According to TM, Ni_Ta (site 2 of 2) in 4Hb-tantalum diselenide (1/12 substitution) (remark: doubtful: it includes the strain energy of another functional's geometry) has a substitutional energy of 3.04 eV.
At the HSE06 level, a neutral C vacancy in Ta3GaC2 (P63/mmc) (48-atom cell) shows a density of states within about 0.4 eV of the Fermi energy of 0.213 states/eV per atom.